Simulation summary

formula	system	theory	remark	shortest bond from adsorbate Cl to surface Al [Å]	shortest bond from adsorbate Si to surface O [Å]	shortest hydrogen bond (O-H···Cl, from the surface's H to the acceptor) [Å]	largest change in Si-Cl bond length on adsorption [Å]	largest change in Si-H bond length on adsorption [Å]
adsorbed SiH2Cl2 on a hydroxylated α-Al2O3(1-102) slab with 4.1 terminal OH and 4.1 bridging OH per square nanometre	0.82 intact molecules per nm²	r2SCAN+rVV10	at best metastable, as a reacted form is lower in r2SCAN+rVV10	2.33	1.69	2.35	0.347	-0.018